Computed values

| Crystal | Space group | Method | Remark | ΔE$_f$ [eV atom⁻¹] |
|---|---|---|---|---|
| ScGa2AlN4 | P2/m | MACE-MPA-0 (machine-learned potential) | - | -0.77 |
| RhCu | Pm$\bar{3}$m, #221 | MACE-MPA-0 (machine-learned potential) | - | 0.16 |
| ScCdGaAl | Pmmm | HSE | - | -0.40 |
| IrPtCu$_2$Al$_4$ | P3m1, #156 | PET-OMat-S (machine-learned potential) | - | -0.61 |
| Hf$_2$AlN | Immm, #71 | SevenNet-l3i5 (machine-learned potential) | - | -0.80 |
| Hf$_4$CuZnN$_2$ | P$\bar{6}$m2, #187 | r²SCAN | - | -0.97 |
| MgCd$_3$S$_2$Se$_2$ | Fmm2, #42 | r²SCAN+D3(BJ) | - | -0.98 |
| InSnTe | R$\bar{3}$m, #166 | rVV10 | - | -0.18 |
| Sn$_3$CSi$_6$ | Cm, #8 | PET-OMAD-S (machine-learned potential) | - | 0.23 |
| NaPtPO4 | I4/mcm | GGA-PBEsol | - | -1.60 |
| CsTlCu$_2$Br$_2$Cl$_2$ | C2, #5 | r²SCAN+SOC | - | -1.05 |
| Mg9InAl2 | P4/mmm | HSE | doubtful: it includes the strain energy of another functional's geometry | -0.03 |
| VNi2Al2Ga | I4/mmm | PET-OMat-S (machine-learned potential) | - | -0.45 |
| BaBi$_2$O$_4$ | Cmcm, #63 | HSE | - | -1.48 |
| Sc6AlGaN2 | Fm-3m | r²SCAN | - | -1.27 |
| ZnZr3 | P-6m2 | HSE | - | 0.04 |